Calculated properties

With r2SCAN meta-GGA, we obtain for a 2D form of GaTe (gallium telluride) (+3% biaxial strain in its plane) (remark: without LO-TO splitting) a highest phonon wavenumber at q = 0 (without LO–TO splitting) of 281 cm⁻¹. With DFT (PBEsol), we obtain for Ta3Nb3Sn2 (space group Pmm2) (-1% uniaxial strain along [100]) a DOS within ~0.2 eV of E$_{F}$ of 1.116 states/eV per atom, an energy relative to the unstrained structure of 1.326 meV atom⁻¹ and an axial stress under uniaxial loading (tensile positive) of -2.706 GPa. With DFT (PBE), we obtain for ordered Nb$_{3}$Al$_{0.5}$In$_{0.5}$ (space group No. 200) a DOS within ~0.2 eV of E$_{F}$ of 1.496 states/eV per atom. With PET-OMAD-S (machine-learned potential), we obtain for Ba2TiSnO6 (space group P4/mmm) (-1.5% biaxial strain in the (110) plane) a mean atomic volume of 13.0 Å^3/atom. With MACE-MPA-0 (machine-learned potential), we obtain for CsAlSiO4 (space group Pna21) (+3.6% shear strain between [010] and [001]) an energy relative to the unstrained structure of 3.315 meV atom⁻¹ and a σ$_{shear}$ of 1.723 GPa. With WC, we obtain for Li4CuAsF3 (space group P6/mmm) (at 4.5 GPa) a mean atomic volume of 11.4 Å^3/atom. With DFT (PBEsol), we obtain for an ultrathin sheet of ReVSe2S2 (uniaxial strain of +1% in the sheet plane, transverse to the shortest primitive vector, no Poisson relaxation) (remark: doubtful) an IP of 5.40 eV. Calculations on NaBiZr$_{2}$O$_{6}$ (sodium bismuth zirconium oxide) (space group No. 146) (+2% biaxial strain in the (10-10) plane) with r2SCAN meta-GGA yield a lowest zone-centre optic mode frequency (negative when imaginary) of 95.04 cm⁻¹, an orientationally averaged electronic relative permittivity ε$_{r}$,∞ of 4.684 and a directionally averaged long-wavelength refractive index of 2.164. With DFT (PBEsol), we obtain for beta-Zn2V2O7 (space group C2/m) (on the lattice of Zn2As2O7) (remark: doubtful) an electron band mass of 1.82 m_0. Calculations on CuZrWO$_{6}$ (copper zirconium tungsten oxide) (space group No. 102) with DFT (PBE) yield a maximum spin magnetic moment on a single atom of 0.718 Bohr magnetons. With PBE+D3(BJ), we obtain for Ta3NbS7Se (space group P3m1) (+3% biaxial strain in the (0001) plane, other dimensions held) a mean nearest-neighbour distance of 2.502 Å, a shortest Se nearest-neighbour distance of 2.612 Å and a maximum distance from Se to its first-shell neighbors of 2.612 Å. With DFT (PBEsol), we obtain for Ce2YO3 (space group P-3m1) (remark: without LO-TO splitting) a highest phonon wavenumber at q = 0 (without LO–TO splitting) of 408 cm⁻¹. Calculations on Mg2Cd2Se3Te (space group P3m1) (+3.6% biaxial strain in the (0001) plane) with DFT (PBE) yield an a of 4.564 Å, a lattice parameter c of 13.88 Å, a density ρ of 4.232 g/cm³, a mean nearest-neighbour distance of 2.666 Å, a shortest Te nearest-neighbour distance of 2.801 Å and a maximum distance from Te to its first-shell neighbors of 2.878 Å. Calculations on Ta2V2CN3 (space group P3m1) (on the lattice of Ta2Nb2CN3) with optB88-vdW yield a DOS within ~0.2 eV of E$_{F}$ of 0.470 states/eV per atom. Calculations on GeSi5N8 (space group I-4) (-1% biaxial strain in the (110) plane) with GLLB-SC (remark: doubtful) yield a direction-averaged hole mass m$_{h}$ (harmonic mean) of 1.620 m_0. With WC, we obtain for C$_{2}$SiTa (space group No. 156) (+2.25% biaxial strain in the (0001) plane, other dimensions held) a DOS within ~0.2 eV of E$_{F}$ of 0.205 states/eV per atom. With DFT (PBE), we obtain for intermetallic TaNi$_{9}$Al$_{2}$ (space group No. 123) a mean atomic volume of 11.6 Å^3/atom. With PET-MAD-S 1.6 (machine-learned potential), we obtain for TaCu (space group P4/nmm) a ΔH$_{f}$ of 0.08 eV per atom. With vdW-DF-cx, we obtain for ordered Ge$_{0.5}$Si$_{0.5}$O$_{2}$ (space group No. 82) (+2% uniaxial strain along [001], other dimensions held) a calculated minimum vertical band gap of 4.781 eV. Calculations on W3MoS8 (space group Pmm2) with MACE-MPA-0+D3(BJ) (machine-learned potential) yield a ΔH$_{f}$ of -0.97 eV per atom. Calculations on NbMoS3Se (space group P3m1) with DFT-LDA yield a mean atomic volume of 18.3 Å^3/atom. Calculations on BeZnS$_{2}$ (beryllium zinc sulfide) (space group No. 166) with DFT (PBE) (remark: doubtful: the gap is so narrow that the bands may be inverted) yield a direction-averaged hole mass m$_{h}$ (harmonic mean) of 0.469 m_0. With EAM (force field), we obtain for intermetallic PdCo$_{5}$ (space group No. 187) (remark: without LO-TO splitting) a highest phonon wavenumber at q = 0 (without LO–TO splitting) of 310 cm⁻¹. Calculations on CdS (cadmium sulfide) (space group No. 119) (on the lattice of MnS) with r2SCAN meta-GGA (remark: doubtful) yield an electron band mass of 0.17 m_0. As measured, unstrained CdS (P63mc) has an electron mass of 0.2 m_e (at Γ). With DFT (PBE), we obtain for intermetallic Ba$_{2}$Ca$_{3}$Fe$_{3}$Al$_{6}$ (space group No. 160) a net magnetic moment μ of 0.37 μB per atom. With MACE-MPA-0 (machine-learned potential), we obtain for PbHfO3 (space group Amm2) (-1.2% biaxial strain in the (100) plane) an energy relative to the unstrained structure of 3.918 meV atom⁻¹ and a mean in-plane normal stress in the tension-positive convention of -3.688 GPa. With PBE+D3, we obtain for a 2D form of SSeSn (+1.5% biaxial strain in its plane) an electron band mass of 0.35 m_0. Calculations on face-centered cubic Ru with DFT (PBEsol) yield a second-order elastic constant C$_{44}$ of 264.4 GPa, a Poisson's ratio (Voigt–Reuss–Hill average) of 0.253, an aggregate compressional wave velocity V$_{P}$ of 6.949 km/s, a polycrystalline transverse sound velocity of 3.997 km/s and a θ$_{D}$ from elastic constants of 556.9 K. In experiments on Ru (A3, P63/mmc), the Debye temperature is 580 K. In experiments on Ru (P63/mmc), the longitudinal speed of sound is 6728 m/s (polycrystal, 293 K). In experiments on Ru (hcp, P63/mmc), the Poisson's ratio is 0.25 (298 K, annealed) and the transverse speed of sound is 3740 m/s, or 3.74 km/s. With DFT (PBEsol), we obtain for AuAg$_{2}$Sb$_{3}$ (gold silver antimonide) (space group No. 42) a DOS within ~0.2 eV of E$_{F}$ of 0.437 states/eV per atom. With DFT (PBE), we obtain for MgZnSe2 (space group P63mc) (+3.6% biaxial strain in the (0001) plane) an energy relative to the unstrained structure of 17.46 meV atom⁻¹ and a mean in-plane normal stress in the tension-positive convention of 2.996 GPa. Calculations on BeSeTeZn (space group No. 156) with PET-MAD-S 1.6 (machine-learned potential) yield a B$_{0}$ of 56 GPa. With HSE06 hybrid DFT, we obtain for InP (indium phosphide) (-2% uniaxial strain along [111]) a calculated minimum vertical band gap of 1.226 eV. Measurements on unstrained InP (F-43m) find a band gap of 1.3 eV (300 K).